Computed values

compound, symmetry, functional, result
NiPt3Si4, Pmn21, DFT (r2SCAN), density 10.93 g/cm³; energy above competing phases 6 meV/atom; states at Fermi level 0.24 per eV per atom
Hf4Nb4TlSi8Sb4Te4, "Cmmm, no. 65", r²SCAN+rVV10, density 7.85 g/cm³; energy above competing phases 32 meV/atom; cohesive energy 5.25 eV/atom; states at Fermi level 0.20 per eV per atom
ThPdSn, "F-43m, no. 216", DFT (r2SCAN), density 9.75 g/cm³; energy above competing phases -116 meV/atom; cohesive energy 5.39 eV/atom
B2CS, "Pmc2_1, no. 26", DFT (r2SCAN), density 3.08 g/cm³; energy above competing phases 104 meV/atom; cohesive energy 5.93 eV/atom
Mg3Mo7O24, Pc, r²SCAN+U, density 3.20 g/cm³; energy above competing phases 36 meV/atom
MgAl2Si10O24, "P1, no. 1", DFT (r2SCAN), density 1.81 g/cm³; energy above competing phases 89 meV/atom; cohesive energy 6.32 eV/atom
Sn7Nb4O24, "P2/m, no. 10", DFT (r2SCAN), density 6.11 g/cm³; energy above competing phases 51 meV/atom; cohesive energy 5.56 eV/atom
Sr4PdO5, "I4/m, no. 87", DFT (r2SCAN), density 5.62 g/cm³; energy above competing phases 173 meV/atom; cohesive energy 4.94 eV/atom